optB88-vdW run on half-Heusler NbIrGe [F-43m], neutral Li interstitial, 24-atom cell (remark: doubtful) finished: total magnetization of the cell = 0.001 μB, largest atomic spin magnetic moment = 0.000 μB
HSE run on B11 TiAu [P4/nmm], Rh substituting for Au, 1 in 16 finished: mean density of states in a window of roughly ±0.4 eV centred on EF = 0.421 states/eV per atom
GGA-PBEsol run on Cu4BiP10 [R3m] finished: mean density of states in a window of roughly ±0.4 eV centred on EF = 0.154 states/eV per atom
r²SCAN+SOC run on Ge₇S₂Se₄Te [#160], substitutional arsenic impurity at the tellurium site, substituted fraction x = 1/4 (remark: doubtful: it includes the strain energy of another functional's geometry) finished: energy of substitution = 0.2 eV
HSE run on CaMgSc₄O₈ [#160], substitutional silver impurity at the calcium site, substituted fraction x = 1/4 finished: calculated width of the largest electronic gap close to EF = 2.513 eV, calculated gap between the highest occupied and lowest unoccupied levels = 1.972 eV, total magnetization of the cell = 1 μB, largest atomic spin magnetic moment = 0.500 μB
GGA-PBEsol run on SmRh [Pm-3m], (110) surface, 4.8 Å film finished: average nearest-neighbor distance ⟨dNN⟩ = 2.758 Å, film thickness (nucleus to nucleus) = 2.791 Å, separation of the closest pair of atoms = 2.758 Å
PET-OMat-S (machine-learned potential) run on TiTa₅NiPt [#25] finished: average volume per atom = 17 Å3/atom
HSE run on BaSrBi₂O₆ [#8] finished: average bond length from Ba to its 5 closest atoms = 2.745 Å, average bond length from Sr to its 5 closest atoms = 2.599 Å
HSE run on BaPdTe, (110) film, with a thickness of about 11 Å, orientation given in the ordered crystal's own axes finished: calculated energy band gap = 1.1 eV
rVV10 run on CrTe2I [C2/m], neutral Cr vacancy, 24-atom cell, from the pure elements finished: formation energy = 1.3 eV
r²SCAN run on Sr₂IrNi₃Sn₄ [#115], substitutional palladium impurity at the nickel site (4-fold site), substituted fraction x = 1/12 finished: mean density of states in a window of roughly ±0.4 eV centred on EF = 0.574 states/eV per atom
LDA run on Zr2Ga [I4/mcm] finished: calculated energy band gap = 0.0 eV; vs lab value: band gap = 0 eV (C16, a metal, no gap)
GGA-PBEsol run on Ba₂Sr₂RhAu [#115] finished: calculated energy band gap = 0.0 eV
PBEsol+DMFT run on M-type LuTaO4 [C2/c], Mn substituting for Lu, 1 in 4 finished: long-time d-shell moment in the paramagnet (maximum over sites) = 3.923 μB, largest instantaneous d-electron local moment = 3.998 μB
HISS run on Ti₅Te₄ [#87], (110) slab, thickness t = 14.3 Å (remark: doubtful: it includes the strain energy of another functional's geometry) finished: surface energy per unit area = 0.4 J m⁻²
r²SCAN+rVV10 run on Pt6Ni5P [Immm], (001) surface, 11.5 Å film (remark: doubtful: it includes the strain energy of another functional's geometry) finished: surface energy per unit area = 2.4 J m⁻²